bare (100) face of TiN, reaction Ru(EtCp)2 → C14H17Ru* + H* (by C-H scission, on the surface's metal atoms; Ru(EtCp)2 = bis(ethylcyclopentadienyl)ruthenium) at a full inhibitor layer of butanal (bound by butanal → C4H7O* + ½ H2; 5.6 per nm²), 1.78 nm² cell, gas at 10 Pa / transition-state theory on rev-vdW-DF2//r2SCAN+rVV10 (remark: not checked against measurements; a higher saddle may lie on the way; an unconfirmed saddle; assumes that the H is carried off; with estimated vibrations) / log10 of the net rate per site in s⁻¹ at 150 °C, for this reaction in the absence of competing ones -31.8 / log10 of the net rate per site in s⁻¹ at 250 °C, for this reaction in the absence of competing ones -25.9 / log10 of the net rate per site in s⁻¹ at 350 °C, for this reaction in the absence of competing ones -21.9
V_O defect in amorphous In-Ga-Zn oxide, In/Ga/Zn = 3/1/1, 168-atom sample no. 4 / HISS + transition-state theory with r2SCAN prefactors (remark: a learned potential made the glass; not checked against measurements; the highest saddle's energy is only estimated) / log₁₀(D / cm² s⁻¹) in charge state +2 at 100 °C -17.3 / log₁₀(D / cm² s⁻¹) in charge state +2 at 200 °C -13.9 / log₁₀(D / cm² s⁻¹) in charge state +2 at 300 °C -11.8 / log₁₀(D / cm² s⁻¹) in charge state +2 at 400 °C -10.2
a-Si<sub>3</sub>N<sub>4</sub> with 4.3 NH<sub>2</sub>/nm² and 4.3 NH/nm², inhibitor layer of benzoic acid (bound by PhCOOH + NH2* → C7H5O2* + NH3), 1.16 nm² cell / rev-vdW-DF2//r2SCAN+rVV10 (remark: r2SCAN+rVV10 missed its lab check on layers' densities and losses; one patch of a glass that a learned potential made; the slab has a lower form) / saturation uptake per unit area, until sites run out or further molecules gain over 0.6 eV less than the first 4.3 molecules per nm²
Mo_6/Gr, lowest heaped or upright form / r2SCAN+rVV10 (remark: the program warned about an electronic state) / minimum Mo-Mo interatomic distance in the cluster 2.35 angstrom / shortest adsorbate–C(surface) distance 2.30 angstrom / Bader charge transfer from the cluster to the support (positive when the cluster loses electrons) 1.66 e / cluster net spin magnetic moment from Hirshfeld analysis 0.0 μB / cluster adhesion energy referenced to the unrelaxed gas-phase cluster in its supported shape (positive means bound) 3.87 eV
the reaction ZrBr4* → ZrBr3* + Br* on Si-terminated ZrSi2(021) (axes c < a < b) / optB88-vdW//rev-vdW-DF2 (remark: this method puts whole depositions too far uphill) / ΔE<sub>r</sub> (each adsorbed species calculated separately) -0.78 eV
CuAu-type In<sub>0.5</sub>Ga<sub>0.5</sub>As, gallium monovacancy (VGa), an ordered alloy, in its lowest form at each charge / DFT-r2SCAN (remark: not checked against measurements) / relaxation volume of the defect with charge -3, electron chemical potential at the VBM -13.3 Å3 / defect relaxation volume in charge state -3 at E<sub>F</sub> = E<sub>CBM</sub> -59.4 Å3 / ∂E^f/∂ε<sub>biax</sub>, (001) plane, tensile ε > 0, q = -3, E<sub>F</sub> = VBM 124 meV/% / slope of defect formation energy vs. tensile strain, uniaxial stress loading along tetragonal [100], charge -3, Fermi level at VBM 61 meV/%
Si2N2O in Cmc21, Cu on Si's site, charge +1, spin 2, about C1 symmetry / r2SCAN on HSE06 geometries / total copper spin population 0.90 electrons / total nitrogen spin population 2.66 electrons / total oxygen spin population 0.42 electrons / total silicon spin population 0.02 electrons
Ge (Fd-3m) with Ga on 1.85% of the Ge sites (8.1×10²⁰ cm⁻³), periodic array of neutral dopants, at the undoped r2SCAN lattice, no spin-orbit coupling, conduction band edge taken at L / DFT-r2SCAN (remark: not checked against measurements) / distance of E<sub>F</sub> below the VB edge 0.361 eV / distance of the Fermi level below the bottom of the conduction band 0.771 eV